PBE gives TaB (Pnma) a formation energy of -0.82 eV/atom.